cubic Ag3 Bi2 Sn5 (I-43m)
functional: r²SCAN+rVV10
formation energy: 0.2 eV per atom